r2SCAN predicts that the Mg-Hf compound Mg5Hf3 (P-6m2) has a formation energy of 0.0 eV/atom.
r2SCAN gives La3Ir2 (R-3) a formation energy of -0.7 eV/atom.